Simulation summary

crystal	symmetry	functional	remark	net magnetization [μB/atom]
AgBi2Te4	R-3m, no. 166	DFT-r2SCAN	-	0.00
ZnCl2	R-3m, no. 166	r2SCAN+rVV10	-	0.00
BiSnCl5	P21/c, no. 14	DFT-r2SCAN	-	0.00
ZnSnSiO5	Pnnm, no. 58	r2SCAN+rVV10	-	0.00
YMgAuO3	R3m, no. 160	DFT-r2SCAN	-	0.00
KSr3RuO6	R-3c, no. 167	DFT-r2SCAN	-	0.00
NiScSe	P2/m, no. 10	r2SCAN+rVV10	the magnetic order is undecided	0.14
CoIn2GaO6	Amm2	DFT-r2SCAN	the magnetic order is undecided	0.00
Cs2Cr3Se4	Cm, no. 8	DFT-r2SCAN	the magnetic order is undecided	0.00
SnP2S7	C2/c, no. 15	r2SCAN+rVV10	-	0.00
Zn3TiO5	P63/mmc	DFT-r2SCAN	-	0.00
Mn3Al4Si2	C2	DFT-r2SCAN	-	0.08
Mn2SnSiO6	Pm, no. 6	r2SCAN+U+rVV10	-	0.00
Cd2Ru2O7	Fd-3m	DFT-r2SCAN	-	0.00
Co3Pt2Cu3	P4mm, no. 99	DFT-r2SCAN	-	0.84
Sc3CrN	P-1, no. 2	DFT-PBEsol	-	0.00